{"compound": "Ba5SrO6 (barium strontium oxide)", "space_group": "C2/m", "system": "neutral barium vacancy (site 1 of 3), supercell of 24 atoms", "method": "AM05", "net spin moment of the cell [μB]": 2, "largest spin moment on one atom [μB]": 0.251}
{"compound": "phoenicochroite (CrPb2O5)", "system": "neutral antisite chromium on the lead sublattice (5-fold site), supercell of 32 atoms", "method": "GGA-PBEsol", "remark": "doubtful: it relaxed to a cell whose proportions differ from the given one's by over 8%", "net spin moment of the cell [μB]": 4, "largest spin moment on one atom [μB]": 2.310}
{"compound": "cristobalite-type BPO4", "space_group": "I-4", "system": "Ge substituting for B, 1 in 5", "method": "GGA-PBE", "net spin moment of the cell [μB]": 1, "largest spin moment on one atom [μB]": 0.244}
{"compound": "GeSi2N4", "space_group": "P21/m", "system": "vanadium substituting for germanium, 1 out of 4", "method": "GGA-PBEsol", "remark": "doubtful", "net spin moment of the cell [μB]": 0.999, "largest spin moment on one atom [μB]": 0.912}
{"compound": "cubic rubidium magnesium hydride", "system": "barium substituting for rubidium, 1 out of 8", "method": "GGA-PBEsol", "remark": "doubtful", "net spin moment of the cell [μB]": 0.424, "largest spin moment on one atom [μB]": 0.014}
{"compound": "Pb3GeSi3C5", "space_group": "P3m1", "system": "bismuth substituting for lead (site 1 of 3), 1 out of 9", "method": "PBE+D3(BJ)", "remark": "doubtful", "net spin moment of the cell [μB]": 0.001, "largest spin moment on one atom [μB]": 0.000}
{"compound": "In3AlP3As", "space_group": "P3m1", "system": "silicon substituting for phosphorus (next to 1 Al and 3 In), 16.7% Si-doped", "method": "GGA-PBEsol", "remark": "doubtful", "net spin moment of the cell [μB]": 0.376, "largest spin moment on one atom [μB]": 0.091}
{"compound": "SrFe4Sb12", "space_group": "Im-3", "system": "Ru substituting for Fe, 12.5% Ru", "method": "GGA-PBE", "net spin moment of the cell [μB]": 3.764, "largest spin moment on one atom [μB]": 0.704}